crystal  space group  theory  result
Sc2CrPd9  P4/mmm  r2SCAN  cell volume per atom 15.4 A^3/atom
PdPt₁₄Sn  Amm2, No. 38  r2SCAN  number of 5p electrons per tin atom in filled states 2.6; normalized first moment of the occupied Sn 5p projected density of states about EF -5.22 eV
BaP₄Te₂  Pnma, No. 62  r²SCAN+rVV10  electron effective mass along c 0.42 m₀; me*[010] 0.61 m₀; effective electron mass in the a direction 0.94 m₀
BiBr₆Sc  C2, No. 5  r²SCAN+rVV10  shortest Sc–Br bond length 2.65 Å; shortest Bi–Br bond length 2.85 Å
CrF₆Np  R-3, No. 148  r²SCAN+U  computed band-gap energy 1.09 eV
LiO₄Tl₃  I-42m, No. 121  r2SCAN  cell volume per atom 16.5 A^3/atom
F₆IrNa₂  P4₂/mnm, No. 136  r2SCAN  magnetic moment per atom 0.11 Bohr magnetons per atom
SrCuF4  Cmc21  r²SCAN shifted to the HSE06 gap  long-wavelength refractive index 1.51; ε_inf 2.29; refractive index at 589 nm 1.53; optical anisotropy Δn in the long-wavelength limit 0.098; birefringence (λ = 589 nm) 0.112; Abbe no. 46